DFT results

1T-HfS2 (P-3m1), +1% uniaxial strain along [1-100] by DFT-LDA => calculated smallest direct gap 1.613 eV
Cr3Pb (No. 223) by DFT (PBE) (remark: doubtful) => density of states within about 0.2 eV of the Fermi level 1.059 states/eV per atom
RbLuPI (R3m), at 4 GPa by revPBE => calculated band gap 2.19 eV
SrC2-I, +3% uniaxial strain along [110], other dimensions held by DFT (PBE) => lowest optical phonon at the zone centre (negative if imaginary) 140.5 cm⁻¹
Ge3Si (P3m1) by DFT (PBE) (remark: without LO-TO splitting) => highest zone-center phonon 379 cm-1
ordered Si0.5Ge0.5 (No. 53), -1% biaxial strain in the (001) plane by GFN1-xTB (tight binding) => energy relative to the unstrained cell 1.796 meV/atom, mean in-plane stress, positive in tension -1.265 GPa
CoNi3Si4 (No. 146) by DFT (PBE) => lattice constant a 6.370 Å, lattice constant c 7.741 Å, density 6.362 g/cm³, mean distance to the nearest neighbour 2.358 Å
SnGeSb4Te8, freestanding sheet by DFT (PBE) (remark: doubtful) => ionization potential 5.08 eV
SnTe, freestanding sheet by DFT (PBE) => lowest optical phonon at the zone centre (negative if imaginary) 40.51 cm⁻¹
MgHgZnTe3 (Cm), on the lattice of CdHgZnTe3 by r2SCAN meta-GGA => hole mass (harmonic mean over directions) 0.235 m_e
PbSiS4 (No. 82) by DFT (PBE) => hole mass (harmonic mean over directions) 0.649 m_e
In2SeS, sheet by r2SCAN meta-GGA => calculated band gap 2.06 eV
InGa3N3Sb (No. 156), +2% biaxial strain in the (0001) plane by GFN1-xTB (tight binding) => volume 16.0 Å³/atom
Sc2InB2N5 (No. 71) by r2SCAN meta-GGA => density 4.903 g/cm³, mean distance to the nearest neighbour 1.909 Å, lattice constant a 2.880 Å, lattice constant b 4.561 Å, lattice constant c 15.29 Å, mean distance from the B site to its 6 nearest neighbours 2.108 Å
wurtzite AlAs by DFT (PBEsol) => density 3.685 g/cm³, mean distance to the nearest neighbour 2.459 Å, lattice constant a 4.011 Å, lattice constant c 6.593 Å, shortest distance from Al to another atom 2.459 Å [observed: AlAs (F-43m): density 3.7 g/cm³]
KFeSe2 (C2/c) by DFT (PBEsol) => calculated smallest direct gap 0.514 eV
Cu3In2AlO6 (No. 12), +1.5% uniaxial strain along [001] by DFT (PBE) (remark: doubtful) => hole mass (harmonic mean over directions) 1.429 m_e
Sr2RuSnO6 (P4/mmm) by DFT (PBEsol) (remark: doubtful) => density of states within about 0.2 eV of the Fermi level 0.397 states/eV per atom, spin polarisation near the Fermi level 9.85 %, largest spin moment on one atom 0.805 μB
BaSrMn2O5 (No. 26), spins ferromagnetic by revPBE => magnetic moment 0.89 μB/atom
ZnGaAlSe4 (No. 82) by DFT-LDA => lowest optical phonon at the zone centre (negative if imaginary) 82.04 cm⁻¹
MgCd5S6 (No. 156) by DFT (PBE) => calculated band gap 1.40 eV
α-Rh2As by r2SCAN meta-GGA => elastic constant C44 54.32 GPa, Poisson's ratio (Hill average) 0.336, longitudinal speed of sound in a polycrystal 5.575 km/s, transverse speed of sound in a polycrystal 2.768 km/s, elastic Debye temperature 371.8 K
Sn2CSi5 (No. 35), -2.25% uniaxial strain along [010], other dimensions held by TASK => calculated band gap 0.00 eV
ordered Mg0.4Zn0.6O (No. 160), at 4.5 GPa by DFT-LDA => volume 11.2 Å³/atom